Calculated properties

PBEsol+U predicts that the (100) surface of Li4CuNCl2 (Immm) (9.0 Å film) (remark: doubtful: it includes the strain energy of another functional's geometry) has a surface energy σ of 0.88 J/m2.
PET-OMat-S (machine-learned potential) predicts that the (100) surface of ScHfSn (P4/nmm) (d_slab = 6.3 Å) has a surface energy σ of 1.45 J/m2.
PET-OMAD-S (machine-learned potential) gives the (100) surface of AuAg8 (I4/mmm) (d_slab = 4.3 Å) a surface energy σ of 1.25 J/m2.
PET-OMat-S (machine-learned potential) predicts that the (010) surface of Cd4ZnS4Te (Imm2) (d_slab = 8.3 Å) has a surface energy σ of 0.27 J/m2.
r²SCAN gives the (10-10) surface of SrRh2 (P63/mmc) (d_slab = 9.3 Å) a surface energy σ of 1.13 J/m2.
r²SCAN predicts that the (100) surface of RuSn2 (I4/mcm) (d_slab = 12.7 Å) has a surface energy σ of 1.14 J/m2.
r²SCAN gives the (0001) surface of Ir2In3 (P-3m1) (22.0 Å film) a surface energy σ of 1.11 J/m2.
r²SCAN gives the (11-20) surface of Cd4ZnSe2Te3 (R3m) (d_slab = 8.8 Å) a surface energy σ of 0.27 J/m2.
PET-MAD-S 1.6 (machine-learned potential) predicts that the (10-10) surface of CaSb (P63/mmc) (16.4 Å film) (remark: doubtful: the cells may differ in a second way, such as a distortion that only some of them made, so their differences needn't come from the stated change) has a surface energy σ of 0.56 J/m2.
GGA-PBEsol predicts that the (010) surface of Ca2RuSi2 (C2/m) (6.4 Å film) has a surface energy σ of 1.35 J/m2.
GGA-PBEsol gives the (110) surface of Mn3Co (Fm-3m) (d_slab = 4.0 Å) (remark: doubtful) a surface energy σ of 2.54 J/m2.
TM gives the (10-10) surface of HfZr2C3 (P-3m1) (d_slab = 8.5 Å) (remark: doubtful: it includes the strain energy of another functional's geometry) a surface energy σ of 4.08 J/m2.
LDA gives the (100) surface of Zr2TiSi2 (P4/mbm) (6.8 Å film) (remark: doubtful: it includes the strain energy of another functional's geometry) a surface energy σ of 2.67 J/m2.
vdW-DF3-opt2 predicts that the (100) surface of CsAlH2 (Cmcm) (d_slab = 5.9 Å) (remark: doubtful: it includes the strain energy of another functional's geometry) has a surface energy σ of 0.35 J/m2.
HSE gives the (10-10) surface of TiNi2Si6 (P-3m1) (d_slab = 6.4 Å) (remark: doubtful: it includes the strain energy of another functional's geometry) a surface energy σ of 1.60 J/m2.
MS-PBEl gives the (10-10) surface of YSc2Pd4In (R-3m) (d_slab = 6.7 Å) (remark: doubtful: it includes the strain energy of another functional's geometry) a surface energy σ of 1.32 J/m2.
r2SCAN+D4 gives the (11-20) surface of Ba2AuO2Br (R-3m) (d_slab = 4.3 Å) a surface energy σ of 0.53 J/m2.
PET-OMat-S (machine-learned potential) gives the (010) surface of Rb2CaSn2Se4 (C2/m) (d_slab = 8.3 Å) a surface energy σ of 0.22 J/m2.
PET-OMat-S (machine-learned potential) predicts that the (001) surface of Ti5MoMn6 (Immm) (6.2 Å film) has a surface energy σ of 2.30 J/m2.
WC predicts that the (100) surface of Sr2Pd2Ag (P4/mbm) (d_slab = 14.8 Å) (remark: doubtful: it includes the strain energy of another functional's geometry) has a surface energy σ of 0.97 J/m2.
GGA-PBEsol predicts that the (110) surface of Ir3InAl2 (P4/mmm) (6.3 Å film) has a surface energy σ of 2.11 J/m2.
SevenNet-l3i5 (machine-learned potential) predicts that the (110) surface of Zn2OSe (I-42d) (d_slab = 7.2 Å) has a surface energy σ of 0.42 J/m2.
HSE gives the (010) surface of RaAg2SnS4 (I222) (d_slab = 10.8 Å) a surface energy σ of 0.22 J/m2.
optB88-vdW gives the (010) surface of RhPd5 (Cmmm) (d_slab = 11.6 Å) (remark: doubtful: it includes the strain energy of another functional's geometry) a surface energy σ of 1.80 J/m2.